Calculated properties

PET-OMat-S (machine-learned potential) run on Bi3Cd4Cs [P4/mmm] finished: K_0 = 17 GPa
SevenNet-0 (machine-learned potential) run on Mo3Ni2Pt [Cmmm] (remark: doubtful: it relaxed to a cell whose proportions differ from the given one's by over 8%) finished: K_0 = 235 GPa
SevenNet-0 (machine-learned potential) run on Cu2HgPbS2Se2 [Fmm2] finished: K_0 = 56 GPa
DFT (LDA) run on Cs [Im-3m] finished: K_0 = 6 GPa; vs observed: bulk modulus = 2 GPa (measurement temperature between 1 and 300 K)
SevenNet-l3i5 (machine-learned potential) run on Ca2ZnSb2 [C2/m] finished: K_0 = 36 GPa
EAM (force field) run on Ni8PdPt2 [C2/m] finished: K_0 = 192 GPa
DFT-r2SCAN run on BePPbSb [Cc] finished: K_0 = 57 GPa
SevenNet-l3i5 (machine-learned potential) run on Ni3Sr2 [P-3m1] finished: K_0 = 57 GPa
SevenNet-0 (machine-learned potential) run on HfO6ScTa [P-31c] finished: K_0 = 153 GPa
DFT-PBEsol run on Ga5LuNi [P4/mmm] finished: K_0 = 94 GPa
DFT-HSE06 run on KTlGe2H6 [Pm] finished: K_0 = 9 GPa
SevenNet-0+D3(BJ) (machine-learned potential) run on NiO6SeSr2 [I4/m] (remark: not the ground state) finished: K_0 = 140 GPa
PET-OMat-S+D3(BJ) (machine-learned potential) run on BiGaHf2Ni2 [P-4m2], at the lattice parameters of Hf2Pt2GaBi finished: K_0 = 66 GPa
EAM (force field) run on AgCoNi6 [P2/m] finished: K_0 = 143 GPa
DFT-r2SCAN run on CuNb8Ni3 [C2/m] finished: K_0 = 186 GPa
vdW-DF3-opt2 run on Na2BrI [P4/mmm] finished: K_0 = 20 GPa
DFT-PBEsol run on OSc3Ti [Pm-3m] (remark: not the ground state) finished: K_0 = 95 GPa
PET-OMAD-S (machine-learned potential) run on CaIn8Y3 [R3m] finished: K_0 = 59 GPa
PET-OMat-S (machine-learned potential) run on NbNi4Ta [P-3m1] finished: K_0 = 208 GPa
DFT-r2SCAN run on Fe5BGe2 [I4/mcm], on the lattice of Fe5BSi2 finished: K_0 = 250 GPa
PET-OMat-S (machine-learned potential) run on AlCo4GaTi2 [I-4m2] finished: K_0 = 166 GPa
EAM (force field) run on Au3Mo [Pmmn] finished: K_0 = 155 GPa
SevenNet-0 (machine-learned potential) run on Rh6AgCu [C2/m] finished: K_0 = 208 GPa
rVV10 run on C2H6N10S2 [P-1] finished: K_0 = 24 GPa
PET-MAD-S 1.6 (machine-learned potential) run on Pb2SeSn3Te5Zn [Cm] finished: K_0 = 27 GPa
DFT-PBEsol run on ZrSi3 [Pm-3m] finished: K_0 = 123 GPa
optB88-vdW run on As4Ba3Bi [Immm] finished: K_0 = 38 GPa
DFT-r2SCAN run on NiPtSi2Ti2 [R3m] finished: K_0 = 173 GPa
HSE12s run on V2CS [P63/mmc] finished: K_0 = 220 GPa
DFT-r2SCAN run on Hf5Pt4Au [P4/mmm] finished: K_0 = 182 GPa
DFT-PBEsol run on Au2CaLaPb2 [P-3m1] finished: K_0 = 63 GPa
DFT-r2SCAN run on Sc2PdGa2 [P4/mbm] finished: K_0 = 103 GPa